Q: What does MACE-MPA-0 (machine-learned potential) give for PbGe5C2 in P3m1 (remark: doubtful: it includes the strain energy of another functional's geometry)?
A: The formation enthalpy is 1.05 eV per atom.

Q: What does DFT (r2SCAN) give for In2GaAs3 in I-4m2 (remark: doubtful: it includes the strain energy of another functional's geometry)?
A: The formation enthalpy is -0.39 eV per atom.

Task: estimate the DFT (r2SCAN) result for TiRuCoNi in F-43m (remark: doubtful: it includes the strain energy of another functional's geometry).
Answer: formation enthalpy -0.21 eV per atom

Q: What does DFT-LDA give for InAlB2N4 in P-6m2 (remark: doubtful: it includes the strain energy of another functional's geometry)?
A: The formation enthalpy is 0.32 eV per atom.

Q: What does DFT (PBE) give for In3Au3GaSb in R3m?
A: The formation enthalpy is -0.11 eV per atom.

Q: What does DFT (r2SCAN) give for BaCaZr2O6 in P4/mmm (remark: doubtful: it includes the strain energy of another functional's geometry)?
A: The formation enthalpy is -3.52 eV per atom.

Q: What does DFT (PBE) give for 4H-germanium carbide in P6_3mc (relaxed from P63mc polymorph 1) (remark: doubtful: it includes the strain energy of another functional's geometry)?
A: The formation enthalpy is 0.40 eV per atom.

Task: estimate the DFT (r2SCAN) result for SiC (silicon carbide) in P6_3/mmc (remark: doubtful: it includes the strain energy of another functional's geometry).
Answer: formation enthalpy 0.50 eV per atom
In the lab, SiC (phase not stated) shows a formation enthalpy of -65.3 kJ/mol (298 K, marked uncertain).

Q: What does PET-OMat-S (machine-learned potential) give for AlVC2 in P3m1?
A: The formation enthalpy is 0.13 eV per atom.

Task: estimate the PW91 result for ScGaAs2 in P3m1.
Answer: formation enthalpy -0.61 eV per atom

Q: What does vdW-DF-cx give for Sr2TiTaO6 in P4/mmm?
A: The formation enthalpy is -3.48 eV per atom.

Q: What does revPBE give for SrTi2SnO6 in P4/mmm (remark: doubtful: it includes the strain energy of another functional's geometry)?
A: The formation enthalpy is -2.57 eV per atom.

Task: estimate the PET-MAD-S 1.6 (machine-learned potential) result for ScTiIr4 in F-43m.
Answer: formation enthalpy -0.64 eV per atom

Task: estimate the DFT (PBEsol) result for Ca2TiSiO6 in P4/mmm (remark: doubtful: it includes the strain energy of another functional's geometry).
Answer: formation enthalpy -3.05 eV per atom

Q: What does DFT (PBE) give for CdS (cadmium(II) sulfide) in P6_3mc?
A: The formation enthalpy is -0.66 eV per atom.
In experiments on CdS (α (hexagonal), P63mc), the formation enthalpy is -162 kJ/mol (298 K).

Task: estimate the RPBE result for NiAs-type palladium antimonide (initially P63/mmc).
Answer: formation enthalpy -0.40 eV per atom